First-principles data

- amorphous indium gallium zinc oxide with an atomic ratio of In:Ga:Zn = 1:4:1, Ga atom (bonded to 4 O; 3.91 Å from the defect) at interstitial H (charge -1; as a hydroxyl; nearest metals In at 2.4 Å, Ga at 2.5 Å, Ga at 2.7 Å, In at 2.8 Å and In at 2.8 Å): LAK on r²SCAN geometries (remark: such values missed their lab check; a learned potential made the glass; metals trap two of the electrons, and in HSE06 such forms are almost never as stable as charge +1; includes a lasting rearrangement of the glass) quadrupole coupling C_Q of ⁷¹Ga 22.0 MHz
- amorphous indium gallium zinc oxide with an atomic ratio of In:Ga:Zn = 2:3:1, Ga atom (bonded to 4 O; 3.74 Å from the defect) at an O vacancy (charge +2; the missing O was bonded to 1 In and 2 Ga; nearest metals Ga at 2.0 Å, In at 2.0 Å, Ga at 3.0 Å, Ga at 3.1 Å and Ga at 3.5 Å): r2SCAN (remark: such values missed their lab check; a learned potential made the glass) quadrupole coupling C_Q of ⁷¹Ga -18.8 MHz, field-gradient asymmetry η 0.45
- Ga2O3 in the amorphous phase, Ga atom (bonded to 4 O; 2.42 Å from the defect) at interstitial H (charge -1; as a hydroxyl; nearest metals Ga at 2.4 Å, Ga at 2.4 Å, Ga at 2.5 Å, Ga at 3.0 Å and Ga at 3.2 Å): LAK on r²SCAN geometries (remark: such values missed their lab check; a learned potential made the glass; metals trap two of the electrons) quadrupole coupling C_Q of ⁷¹Ga 19.0 MHz
- amorphous ternary oxide containing indium and gallium in a mole ratio of 1 to 5, Ga atom (bonded to 5 O at 1.91 to 2.17 Å), no defects, quench #8: r²SCAN with semicore states (remark: such values missed their lab check; a learned potential made the glass) quadrupole coupling C_Q of ⁷¹Ga 17.9 MHz
- amorphous ternary oxide containing gallium and zinc in a mole ratio of 5 to 1, Ga atom (bonded to 4 O; to 5 O without the defect; 2.02 Å from the defect) at an O vacancy (charge 0; the missing O was bonded to 3 Ga; nearest metals Ga at 1.4 Å, Ga at 1.6 Å, Ga at 2.0 Å, Ga at 2.8 Å and Zn at 3.1 Å): LAK on r²SCAN geometries (remark: such values missed their lab check; a learned potential made the glass) quadrupole coupling C_Q of ⁷¹Ga 15.8 MHz
- amorphous ternary oxide containing gallium and zinc in a mole ratio of 2 to 1, Ga atom (bonded to 4 O; to 5 O without the defect; 2.45 Å from the defect) at an O vacancy (charge +2; the missing O was bonded to 3 Ga and 1 Zn; nearest metals Ga at 2.4 Å, Ga at 2.4 Å, Ga at 2.5 Å, Zn at 2.7 Å and Zn at 3.0 Å): LAK on r²SCAN geometries (remark: such values missed their lab check; a learned potential made the glass; includes a lasting rearrangement of the glass) quadrupole coupling C_Q of ⁷¹Ga 15.0 MHz
- amorphous ternary oxide containing indium and gallium in a mole ratio of 1 to 1, Ga atom (bonded to 4 O; 2.42 Å from the defect) at interstitial H (charge +1; as a hydroxyl; nearest metals Ga at 2.4 Å, In at 2.6 Å, In at 2.6 Å, In at 2.7 Å and In at 2.9 Å): LAK on r²SCAN geometries (remark: such values missed their lab check; a learned potential made the glass) quadrupole coupling C_Q of ⁷¹Ga 11.3 MHz
- amorphous In-Ga-Zn oxide (In:Ga:Zn = 3:2:1), Ga atom (bonded to 6 O; 3.80 Å from the defect) at an O vacancy (charge 0; the missing O was bonded to 2 In, 1 Ga and 1 Zn; nearest metals In at 1.7 Å, Ga at 1.8 Å, Zn at 2.2 Å, In at 2.4 Å and In at 3.4 Å): r2SCAN (remark: such values missed their lab check; a learned potential made the glass) quadrupole coupling C_Q of ⁷¹Ga 14.6 MHz, field-gradient asymmetry η 0.75
- amorphous ternary oxide containing gallium and zinc in a mole ratio of 1 to 1, Ga atom (bonded to 4 O at 1.83 to 1.90 Å), no defects, quench #3: LAK on r²SCAN geometries (remark: such values missed their lab check; a learned potential made the glass) quadrupole coupling C_Q of ⁷¹Ga 21.0 MHz
- amorphous Ga-Zn oxide (Ga:Zn = 1:2), Ga atom (bonded to 4 O at 1.80 to 1.91 Å), defect-free, quenched sample 7: LAK on r²SCAN geometries (remark: such values missed their lab check; a learned potential made the glass) quadrupole coupling C_Q of ⁷¹Ga 17.8 MHz
- amorphous ternary oxide containing indium and gallium in a mole ratio of 2 to 1, Ga atom (bonded to 4 O; to 5 O without the defect; 3.18 Å from the defect) at an O vacancy holding one H (charge -1; as H on metal; the missing O was bonded to 1 In and 2 Ga; nearest metals In at 1.7 Å, Ga at 1.9 Å, Ga at 2.4 Å, In at 3.2 Å and Ga at 3.4 Å): r2SCAN (remark: such values missed their lab check; a learned potential made the glass; it may ionize in a larger cell; metals trap two of the electrons, and in HSE06 such forms are almost never as stable as charge +1; the sign means little, as η is near 1) quadrupole coupling C_Q of ⁷¹Ga -18.8 MHz, field-gradient asymmetry η 0.94
- amorphous In-Ga oxide (In:Ga = 1:2), Ga atom (bonded to 4 O; 3.67 Å from the defect) at an O vacancy holding one H (charge -1; as H on metal; the missing O was bonded to 3 Ga; nearest metals Ga at 2.0 Å, Ga at 2.0 Å, Ga at 2.6 Å, In at 3.2 Å and Ga at 3.3 Å): LAK on r²SCAN geometries (remark: such values missed their lab check; a learned potential made the glass; metals trap two of the electrons, and in HSE06 such forms are almost never as stable as charge +1) quadrupole coupling C_Q of ⁷¹Ga -18.6 MHz